Calculated properties

Al2BiSb (I-42d); r²SCAN+rVV10; computed E_gap: 1.10 eV